DFT results

## Si(111), with one H on each top Si atom, Cl atom (bonded to Si of the surface) of reacted SOCl2 (split into ClOS (on Si) and Cl (on Si)), coverage 0.87 per nm²
r2SCAN on r2SCAN+rVV10 geometries results
remark: other products may be lower
atoms-in-molecules (AIM) charge on Cl in the ground state: -0.74 e
final-state Bader charge of Cl, including the core-hole charge: -0.03 e
gain in QTAIM electron population of the adsorbate due to the core hole (exaggerates the charge transfer): 0.22

## iridium [Fm-3m, no. 225], Cu solute substituting for Ir at the 60° dislocation with Burgers vector 1/2⟨110⟩, b = 1/2⟨110⟩, ξ ∥ ⟨110⟩, (111) glide plane, defect repeated periodically every 8.1 Å along the line
GGA-PBEsol results
distance r from the core center, most stable site: 1.6 Å

## otherwise clean Ge(001)-2×1, strained by −1.5% in its plane, reaction PH2* → PH* + H* (decomposition of an adsorbed fragment; the group's H moves to a surface Ge atom that is two bonds from its site, and its P atom bonds to a surface Ge atom that is two bonds from its site) at the two atoms of one dimer (Ge-PH2 and Ge-H), 2.48 nm² cell
HSE06-D3(BJ)//r2SCAN+rVV10 results
remark: not checked against measurements
ΔE_rxn, product at the best site found: 0.07 eV

## Ni(iPr-dad) adsorbed on Al-terminated NiAl(100), iPr-dad: 1,4-diisopropyl-1,4-diazabutadiene
rev-vdW-DF2 results
intra-adsorbate Ni–N bond length: 1.96 Å